With LAK on r²SCAN geometries, we obtain for an O atom (bonded to 4 Zn; 3.81 Å from the defect) at interstitial H (charge -1; as H on metal; nearest metals Zn at 1.6 Å, Zn at 1.8 Å, Zn at 2.7 Å, Zn at 3.0 Å and Ga at 3.1 Å) in amorphous oxide with a metal composition of In:Ga:Zn = 1:1:4 (remark: such values missed their lab check; a learned potential made the glass; usually not the lowest form at this charge) a ¹⁷O quadrupolar coupling constant C_Q of 1.87 MHz.
With HSE06 on r²SCAN geometries, we obtain for an O atom (bonded to 1 In, 2 Ga and 1 Zn; to 1 In, 1 Ga and 1 Zn without the defect; 3.44 Å from the defect) at an O vacancy holding one H (charge -1; as H on metal; the missing O was bonded to 2 Ga; nearest metals Ga at 1.9 Å, Ga at 2.3 Å, Zn at 2.6 Å, Ga at 2.9 Å and Zn at 3.0 Å) in amorphous In-Ga-Zn oxide (In:Ga:Zn = 1:4:1) (remark: such values missed their lab check; a learned potential made the glass; metals trap two of the electrons, and in HSE06 such forms are almost never as stable as charge +1) a ¹⁷O quadrupolar coupling constant C_Q of -1.90 MHz.
With LAK on r²SCAN geometries, we obtain for an O atom (bonded to 3 Ga at 1.83 to 1.94 Å) in amorphous GaZnO_x (Ga/Zn = 5/1) (sample 5, generated by quenching, no defect introduced) (remark: such values missed their lab check; a learned potential made the glass) a ¹⁷O quadrupolar coupling constant C_Q of 4.80 MHz.
With HSE06 on r²SCAN geometries, we obtain for an O atom (bonded to 1 In and 2 Ga; 3.49 Å from the defect) at interstitial H (charge -1; as H on metal; nearest metals Ga at 1.6 Å, In at 1.9 Å, Ga at 2.9 Å, In at 3.3 Å and Ga at 3.4 Å) in amorphous oxide with a metal composition of In:Ga:Zn = 2:3:1 (remark: such values missed their lab check; a learned potential made the glass; usually not the lowest form at this charge; includes a lasting rearrangement of the glass) a ¹⁷O quadrupolar coupling constant C_Q of 2.80 MHz.